DFT results

Zn3Mo2O9 in P21/m, (101) surface by band alignment (HSE06, as a correction to r2SCAN) (remark: about 1.2 eV less on a face of like energy) -> barrier for electrons from cubic SiC by HSE06 1.09 eV, limiting barrier from cubic SiC by HSE06 at the most stable face 1.09 eV